Simulation summary

CdSiP2 in I-42d by HSE06 with spin-orbit coupling -> calculated band gap 2.0 eV [observed: band gap = 2.2 eV (chalcopyrite, 298 K)]